Crystal; Symmetry; System; Theory; Result
tetragonal BiCsNb2O7; P4/mmm, #123; -; DFT-PBE; calculated bandgap energy 1.6 eV
WMoN2; Pmm2; -; DFT (LDA); "transverse sound velocity v_t of the polycrystalline aggregate 3.720 km/s; elastic Debye temperature θ_D 578.0 K"
HgZn2S2Se; Imm2; -; DFT-PBEsol; effective mass of electrons 0.07 m₀
orthorhombic CoCu3MnPd3; Pmm2, #25; -; SevenNet-l3i5 (machine-learned potential); incompressibility 139 GPa
hexagonal Ba3Nb2O9Sr; P63/mmc, #194; under biaxial strain of -0.75% in the (0001) plane; HSE06@PBE; calculated lowest direct bandgap 5.364 eV
orthorhombic HfSi4Ta; F222, #22; -; DFT-PBE; "crystal density 8.494 g/cm3; mean distance to the closest neighbouring atom 2.592 Å; lattice constant a 4.946 Å; lattice constant b 8.507 Å; c-axis length 8.768 Å; mean distance between the tantalum site and the 10 closest atoms 2.768 Å"
monoclinic ordered CsSn0.5Ge0.5Cl3; Pm, #6; -; PBE0@PBE; calculated bandgap energy 5.1 eV
rhombohedral ordered Mg0.75Zn0.25O; R-3m, #166; -; PET-OMat-S+D3(BJ) (machine-learned potential); "elastic tensor component C44 88.84 GPa; Poisson's ratio (Hill) 0.243; longitudinal wave velocity of the polycrystalline aggregate 8.302 km/s; transverse sound velocity v_t of the polycrystalline aggregate 4.835 km/s; elastic Debye temperature θ_D 754.1 K"